DFT results

rhombohedral MgSc₂O (space group R3m), (112̄0)-oriented surface, 4.8-Å-thick slab | GGA-PBEsol | E_surf 1.27 J/m²
In4Ga3AlSb8 (space group Cm), neutral O interstitial, 32-atom cell, from the pure elements | HSE (remark: doubtful: it includes the strain energy of another functional's geometry) | E_form -2.17 eV
double perovskite strontium aluminum tantalate (space group Fm3̄m), Cr replacing Ta (Cr_Ta), sublattice concentration 1/4 | GGA-PBEsol | total spin magnetic moment of the cell 1 Bohr magnetons | largest local spin magnetic moment μ_spin 0.882 Bohr magnetons
rhombohedral HgZnO₂ (space group R3̄m), (112̄0)-oriented surface, 8.0-Å-thick slab | GGA-PBEsol | E_vac − E_CBM 4.43 eV
triclinic Ba₂SnTe₃ (space group P1̄), P replacing Te (P_Te) (5-fold site), sublattice concentration 1/18 | GGA-PBEsol | energy of substitution 1.91 eV
ScZnVO4 (space group Imma) | GGA-PBEsol | N(E) within ~0.4 eV of E_F 0.346 states/eV per atom | near-E_F spin polarization 92.89 % | largest local spin magnetic moment μ_spin 1.526 Bohr magnetons
tetragonal Y₂ScGe₂ (space group P4/mbm), (101)-oriented surface, 9.1-Å-thick slab | vdW-DF3-opt1 | N(E) within ~0.2 eV of E_F 0.894 states/eV per atom
TaPdNiTe₃, neutral vacant Te site (Vac_Te) (next to 3 Pd and 1 Ta) in a sheet, 36-atom host supercell | GGA-PBEsol (remark: doubtful) | vacuum work function 4.50 eV